Simulation summary

PBEsol predicts that YGaN$_{2}$ (space group #8) (on the lattice of InGaN2) has a mean distance to the nearest neighbour of 1.994 Å and a mean distance from the Y site to its 4 nearest neighbours of 2.174 Å.
PBEsol predicts that FeS (space group #166) (on the lattice of MnS) has a mean distance to the nearest neighbour of 2.517 Å and a mean distance from the Fe site to its 6 nearest neighbours of 2.517 Å.
PBE predicts that Sr2ZrTiO6 (space group I4/m) (+1.5% biaxial strain in the (001) plane, other dimensions held) has a mean distance to the nearest neighbour of 2.143 Å, a shortest distance from Zr to its first shell of neighbours of 2.100 Å and a longest distance from Zr to its first shell of neighbours of 2.121 Å.
LDA gives InGaAl₂N₄ (space group P-42m, #111) (biaxially strained by +4.5% in the (100) plane, cell otherwise fixed) a mean distance to the nearest neighbour of 1.989 Å, a shortest distance from Ga to its first shell of neighbours of 2.015 Å and a longest distance from Ga to its first shell of neighbours of 2.015 Å.
PBEsol gives PbSnSTe (space group R3m) (+2.4% biaxial strain in the (0001) plane, other dimensions held) a mean distance to the nearest neighbour of 3.026 Å, a shortest distance from Pb to its first shell of neighbours of 3.001 Å and a longest distance from Pb to its first shell of neighbours of 3.259 Å.
PBE predicts that Fe$_{6}$SnAs (space group #187) (-3% biaxial strain in the (0001) plane, other dimensions held) has a mean distance to the nearest neighbour of 2.503 Å, a shortest distance from Fe to its first shell of neighbours of 2.428 Å and a longest distance from Fe to its first shell of neighbours of 2.758 Å.
r2SCAN predicts that In$_{3}$AlP$_{4}$ (space group #215) (+2.4% biaxial strain in the (001) plane, other dimensions held) has a mean distance to the nearest neighbour of 2.493 Å, a shortest distance from P to its first shell of neighbours of 2.434 Å and a longest distance from P to its first shell of neighbours of 2.591 Å.
PBEsol gives Al$_{3}$GaBi$_{4}$ (space group #215) (+1% biaxial strain in the (001) plane, other dimensions held) a mean distance to the nearest neighbour of 2.764 Å, a shortest distance from Al to its first shell of neighbours of 2.767 Å and a longest distance from Al to its first shell of neighbours of 2.767 Å.